Simulation summary

GGA-PBEsol predicts that D022-TiGa3 has a density of electronic states g(E) within roughly 0.2 eV on either side of the Fermi level of 0.357 states/eV per atom and a mean Fermi velocity ⟨vF⟩ of 5.559 10⁵ m/s. GGA-PBEsol predicts that MoAlB MAB phase (space group Cmcm) has a density of electronic states g(E) within roughly 0.2 eV on either side of the Fermi level of 0.236 states/eV per atom. GGA-PBEsol gives the (10-10) facet of hexagonal V2WC3 (space group P-62c) (12.8 Å thick film) a density of electronic states g(E) within roughly 0.2 eV on either side of the Fermi level of 0.714 states/eV per atom. AM05 predicts that the (110) facet of cubic PbGe (space group F-43m) (18.2 Å thick film) has a density of electronic states g(E) within roughly 0.2 eV on either side of the Fermi level of 0.220 states/eV per atom. GGA-PBE predicts that a (100) film of NiSi (about 8 Å thick, with Al for the outermost Si) (remark: doubtful) has a density of electronic states g(E) within roughly 0.2 eV on either side of the Fermi level of 0.553 states/eV per atom. PW91 gives the (001) surface of Ti (space group Fm-3m) (6.2 Å film) a density of electronic states g(E) within roughly 0.2 eV on either side of the Fermi level of 2.321 states/eV per atom. WC predicts that tetragonal lanthanum nickel borocarbide (space group I4/mmm) has a density of electronic states g(E) within roughly 0.2 eV on either side of the Fermi level of 0.368 states/eV per atom. GGA-PBE predicts that the (11-20) surface of CoCuSn (space group P63/mmc) (6.4 Å film) has a density of electronic states g(E) within roughly 0.2 eV on either side of the Fermi level of 1.123 states/eV per atom. GGA-PBEsol gives the (110) facet of α-tungsten disilicide (11.4 Å thick film) a density of electronic states g(E) within roughly 0.2 eV on either side of the Fermi level of 0.512 states/eV per atom. DFT-LDA predicts that the (110) facet of tetragonal Co2GaAl (space group P4/mmm) (8.1 Å thick film) has a density of electronic states g(E) within roughly 0.2 eV on either side of the Fermi level of 0.792 states/eV per atom. WC predicts that the (11-20) surface of CoAg (space group P-6m2) (6.7 Å film) has a density of electronic states g(E) within roughly 0.2 eV on either side of the Fermi level of 1.153 states/eV per atom, a spin polarization around the Fermi energy of -75.74 % and a maximum site-projected spin moment of 1.807 μB. PBE+D3(BJ) gives a sheet of Hf2P3I3 (space group Pm) (2 layers) (remark: doubtful: differences from other cells or methods may come from unequal k-meshes, smearings or other settings) a density of electronic states g(E) within roughly 0.2 eV on either side of the Fermi level of 0.214 states/eV per atom.